Calculated properties

Crystal	Space group	System	Method	Remark	Result
V_O close to an interface of Si(001)/SiO2/Al-doped HfO2	-	0.8 Å into the amorphous SiO2 from interface 2, the first interface of SiO2 with HfO2, total charge +1, reaction: among the atoms of Si-H-Si, a step that breaks Si-H, O-Si and Hf-O and forms Si-Si, O-Hf, O-Hf, O-H, O-Hf and O-Al	HISS + transition-state theory with a kT/h prefactor	one path at one site in one model; a more direct path may be much lower; an end point may not be fully relaxed; may include a change elsewhere in the stack; the start differs between HSE06 and r2SCAN; not checked against measurements	decadic logarithm of the forward rate constant in 1/s, corrected for zero-point energy, at 125 °C -25.4; decadic logarithm of the forward rate constant in 1/s, corrected for zero-point energy, at 400 °C -9.5
GaF3 + BBr3 → GaBrF2 + BBr2F (gas-phase ligand exchange)	-	-	ωB97X-D3(BJ)	-	reaction entropy change ΔS at 298 K and a pressure of 1 bar 18.0 J/(mol K); vibrational zero-point term in ΔrH 2.3 kJ mol⁻¹
rutile tin dioxide	P42/mnm	Tc_Sn defect, charge +2, spin 1/2, about D2h symmetry, nucleus: O with 3 Sn at 2.04 to 2.10 Å, 3.78 Å from the atom with the most spin, mean of 4 alike	HSE06	-	p contribution to the site's PAW-sphere spin magnetisation 0.008 electrons
beta-silicon nitride	P63/m	Re_Si defect, charge +2, spin 1/2, about Cs symmetry, nucleus: N with 2 Si at 1.79 Å and 1 Re at 1.87 Å, 1.87 Å from the atom with the most spin	HSE06	-	smallest-magnitude principal value of the ¹⁴N hyperfine tensor -4.29 MHz; principal component of A(¹⁴N) with the second-largest magnitude -4.47 MHz; A(¹⁴N) principal value (largest in magnitude) 23.4 MHz; part of the ¹⁴N hyperfine constant a_iso due to core-electron spin polarization -8.82 MHz
(01-12) surface of InF3	-	reaction In(CF3COO)* + F* + CF3COOH(g) → In(CF3COO)2* + HF(g) at a top In atom (originally bonded to 6 F), 1.17 nm² cell	r2SCAN+rVV10	not checked against measurements; a state may be metastable	energy change on ligand uptake -0.11 eV
interstitial O at the Σ3 (112)[1-10] symmetric tilt grain boundary in L12 Al3Sc	-	1.22 solute atoms per nm²	r2SCAN + Landauer transport	this method missed its lab check on pure metals' clean boundaries; may not be converged	solute-induced increase in specific grain boundary resistance -0.010 fΩ m²; RA 1.76 fΩ m²; mean electron reflectivity 49.8 %; ballistic Landauer conductance per unit area 0.2821 ×10¹⁵ S/m²
amorphous In-Zn-O with In:Zn = 1:2	-	H atom (neighbours Zn at 1.60 Å (which has 3 O), In at 2.19 Å (6 O); nearest O at 2.52 and 2.61 Å) at interstitial H (charge -1; as H on metal; nearest metals Zn at 1.6 Å, In at 2.2 Å, Zn at 2.4 Å, In at 3.1 Å and Zn at 3.1 Å)	HSE06 on r2SCAN geometries	such values missed their lab check, which had only other elements; a learned potential made the glass; usually not the lowest form at this charge	quadrupolar coupling C_Q(²H) 0.070 MHz; EFG tensor asymmetry 0.02
Sb(tBu)Cl2 + e⁻ → SbCl2⁻ + •C(CH3)3 (DEA, gas phase)	-	-	B2GP-PLYP-D3(BJ)//ωB97X-D3(BJ)	not checked against measurements; a ground state's spin is unsure	Eth (thermochemical, 0 K) 0.45 eV